[hybrid DFT (HSE06)] near-interface V_N, Si₃N₄ on the polar faces of Al₀.₂₅Ga₀.₇₅N, 5.9 Å into the Al0.25Ga0.75N from interface 2, the N face, (000-1), of Al0.25Ga0.75N against Si3N4, at a site bonded to 2 Al + 2 Ga, Fermi level at the VBM of Al0.25Ga0.75N, against N2 molecules (remark: one site in one model; not checked against measurements): E^f (q = +1) = 1.62 eV, E^f (q = 0) = 5.00 eV, E^f (q = -1) = 8.58 eV
[LDA on r2SCAN+rVV10 geometries] a free-standing (110) film of 6 cation layers cut from tetragonal (P42/nmc) Hf0.5Zr0.5O2, indexed on a 3.6 × 3.6 × 5.2 Å cell, Hf and Zr in alternate planes, with 4 H2O taken up on each face per 26 Å² cell (remark: the same calculation in r2SCAN+rVV10 missed its lab check; the bare film is only metastable): energy of adsorption on the initially bare film, per H₂O (negative when energetically favoured) = -1.669 eV
[PBEsol ΔSCF on HSE06 geometries] amorphous SiO2 on amorphous InGaZnO4, O atom (bonded to 2 Zn at 1.98 to 2.00 Å and 2 In at 2.19 Å; 2.7 Å from the defect's centre; 6.4 Å into the amorphous InGaZnO4 from the interface) at interstitial O (charge -2; 4.4 Å into the amorphous InGaZnO4 from the interface) in a stack (remark: atoms' shifts narrowly missed their lab check; one small model of the interface; atoms move off their sites; not converged with the cell's size): core-level shift (CLS) of O 1s from its mean binding energy inside the pristine (defect-free) amorphous InGaZnO₄ = -0.93 eV, initial-state contribution to the O 1s core-level shift relative to the mean line position inside defect-free amorphous InGaZnO₄ = -0.91 eV
[r2SCAN ΔSCF on r2SCAN+rVV10 geometries] bare Rh(111) slab, surface Rh atom (bonded to 9 Rh, and to N of the adsorbate; 0.1 Å above the adsorbate-free surface's top heavy atom) beside intact adsorbed HNEt2, coverage 1.01 per nm² (remark: its lab check passed, but had no case like this): Rh 3d5/2 BE (vs. EF, one-point calibration to experiment) = 307.15 eV, XPS chemical shift of Rh 3d5/2 from the substrate component = -0.07 eV, Rh 3d5/2 core-level shift excluding final-state screening, relative to the same line of the substrate = -0.23 eV, final-state relaxation term in BE(Rh 3d5/2) − BE(substrate Rh 3d5/2) = 0.16 eV
[hybrid DFT (HSE06)] beta-gallium oxide in C2/m, no. 12, chlorine–lithium defect pair (Cl(O)–Li(Ga)), charge 0, spin 1/2, on the Ga site with 4 O at a mean 1.84 Å and the O site with 3 Ga at a mean 1.91 Å, about C1 symmetry, nucleus: Ga with 6 O at 1.92 to 2.08 Å, 2.0 Å from the atom with the most spin: ⁶⁹Ga nuclear quadrupole coupling eQV_zz/h = 9.24 MHz, quadrupole asymmetry parameter = 0.79, site spin magnetisation (Voronoi-cell integration) = -0.006 electrons, s-orbital spin population in the atom's PAW sphere = -0.003 electrons, p-orbital spin population in the atom's PAW sphere = -0.006 electrons
[transition-state theory on HSE06//r2SCAN+rVV10] a single Re adatom on monolayer 1T-ZrS2 (remark: the same calculation in r2SCAN+rVV10 missed its lab check on barriers; the prefactor is assumed, and may be tenfold off): hopping rate per path in the easiest direction at 25 °C = 0.32 s⁻¹, hopping rate per path in the easiest direction at 100 °C = 190 s⁻¹, hopping rate per path in the easiest direction at 250 °C = 290000 s⁻¹, hopping rate per path in the easiest direction at 400 °C = 1.8e+07 s⁻¹
[r2SCAN+rVV10] P42/nmc tetragonal polymorph of Hf₀.₅Zr₀.₅O₂ with 3.12% of the anion sites substituted by N and 3.12% by F, stress-free, one quasi-random Hf16Zr16O60N2F2 cell (remark: the tetragonal cell is distorted, and is tetragonal only on average): mean atomic charge of Hf from Bader analysis = 2.72 e, mean atomic charge of Zr from Bader analysis = 2.69 e, mean atomic charge of O from Bader analysis = -1.36 e, mean atomic charge of F from Bader analysis = -0.82 e, mean atomic charge of N from Bader analysis = -1.72 e
[ωB97X-D3(BJ)] prereaction complex for gas-phase formation of Rh(NH₂)₃ and HCl from Rh(NH₂)₂Cl and NH₃ by protonolysis, singlet: ΔS(298 K, 1 bar) relative to separated reactants = -135.8 J/(mol K), Hirshfeld charge of the first reactant fragment = -0.23 e
[DFT (r2SCAN)] amorphous In-Ga-Zn oxide (In:Ga:Zn = 4:1:1), In atom (neighbours O at 2.10, 2.13, 2.14 and 2.15 Å; H at 1.85 Å; nearest metal In at 3.15 Å; 1.85 Å from the defect) at an O vacancy with one H 2.5 Å away (charge -1; as H on metal; the missing O was bonded to 4 In; the metals nearest to the vacant site are In at 1.9 Å, In at 2.0 Å, In at 2.0 Å, In at 2.4 Å and In at 3.7 Å) (remark: not checked against measurements; a learned potential made the glass; the structure isn't a minimum in HSE06; it may ionize in a larger cell; metals trap two of the electrons, and in HSE06 such forms are almost never as stable as charge +1; includes a lasting rearrangement of the glass; without the cell's charged background, about 0.2 eV higher per unit of positive charge; with the core hole its sign may differ): initial-state indium 1s core-electron binding energy minus its mean value in the film without defects = 0.34 eV, In 1s binding energy shift without final-state effects, relative to the same atom in the absence of the defect = 0.04 eV
[hybrid DFT (HSE06)] monoclinic ZrO2 in P21/c, N on O's site next to Ti on Zr's site, charge 0, spin 1/2, on the O site with 3 Zr at a mean 2.09 Å, about C1 symmetry, nucleus: O with 3 Zr at 2.05 to 2.16 Å, 2.83 Å from the atom with the most spin (remark: this charge is never the stable one): smallest-magnitude principal value of the ¹⁷O hyperfine tensor = -1.25 MHz, intermediate-magnitude principal value of the ¹⁷O hyperfine tensor = -1.46 MHz, ¹⁷O HFC principal value Aii (greatest in magnitude) = -12.6 MHz, core correction A1c to the ¹⁷O Fermi-contact hyperfine coupling = 2.98 MHz
[r2SCAN on HSE06 geometries] anatase titanium dioxide, nickel incorporated on the titanium sublattice, charge -2, spin 1, about D2d symmetry, nucleus: O with 2 Ti at 1.86 to 1.87 Å and 1 Ni at 2.09 Å, 2.09 Å from the atom with the most spin, mean of 2 alike: e²qQ/h for ¹⁷O = 1.40 MHz, site spin magnetisation (Voronoi-cell integration) = 0.053 electrons
[ωB97M-V/SMD//B3LYP-D4] aqueous-phase reaction of F⁻ with Si(OH)₃-SiH₂F (Si cluster model) that breaks the Si-Si bond, 3 further explicit waters, etchant at 1 mol/L, associative path (remark: this method missed its lab check): Gibbs energy of activation at 25 °C taken as the largest increase from the reactants or any preceding minimum = 43.9 kJ mol⁻¹, log10(k_Eyring/s⁻¹) per bond at 25 °C with 1 mol/L etchant = 5.1, decimal logarithm of the second-order Eyring rate coefficient per bond in dm³ mol⁻¹ s⁻¹ at 25 °C and infinite dilution = 5.1
[ωB97M-V/SMD//B3LYP-D4] TS2 for Si–O bond cleavage in Si(OH)₃-OSi(OH)₂F (SiO₂ cluster model) by aqueous OH⁻, 3 further explicit waters, etchant at 1 mol/L, associative path; at this point: Si-O breaks: Wiberg bond index (WBI) for the Si-O bond to the departing group = 0.26, intrinsic atomic orbital partial charge on the central silicon atom = 1.88 e, intrinsic atomic orbital (IAO) charge of the departing oxygen = -1.05 e
[r2SCAN-D4/SMD//B3LYP-D4] the aqueous oxidation of the Ge-Si bond of Ge(OH)F2-SiH3 (a cluster model of SiGe) by HO2⁻, 3 further explicit waters, etchant at 1 mol/L, multistep oxidation (remark: this method missed its lab check): ΔGRC relative to isolated reactants (T = 25 °C) = -17.4 kJ mol⁻¹, first transition-state Gibbs energy referenced to infinitely separated reactants (germanium–oxygen bond formation and 2 hydrogen transfers, 25 °C) = 2.7 kJ mol⁻¹, relative free energy ΔG of the adduct IM1 at 25 °C (separated reactants taken as zero) = 0.2 kJ mol⁻¹, G(INT2) − G(separated reactants) at 25 °C (bond cleaved, no new bond in its place) = -97.7 kJ mol⁻¹, Gibbs energy of the third transition state relative to the separated reactants (2 Ge-O bonds form and O-O breaks, 25 °C) = -74.0 kJ/mol, relative Gibbs energy of the post-reaction complex (25 °C, separated reactants as zero) = -504.4 kJ mol⁻¹
[binary-encounter-Bethe (BEB) theory on G0W0 levels//ωB97X-D3(BJ)] gaseous LaCl2(OSiMe3), name: dichloro(trimethylsiloxo)lanthanum (remark: not checked against measurements): peak electron-impact TICS = 27.1 Å², electron energy E_max at peak ionization cross section = 70 eV
[rev-vdW-DF2] Al–Cl bond cleavage in surface-bound Al(CH₃CH(CH₂)CH₃)2Cl, giving adsorbed Al(CH₃CH(CH₂)CH₃)2 and adsorbed Cl, on Al-terminated D023 ZrAl₃(110): dTS(Al-Cl), breaking bond = 3.19 Å, imaginary frequency of the transition state (magnitude, rigid slab) = 52 cm^-1, q_ads(TS), net Bader charge = -1.28 e, zero-point energy contribution to the forward activation barrier = -0.01 eV